DFT results

Calculations on tungsten titanium selenide (W<sub>2</sub>TiSe<sub>6</sub>) (P-6m2, no. 187) with rVV10 yield an enthalpy of formation of -0.60 eV atom⁻¹.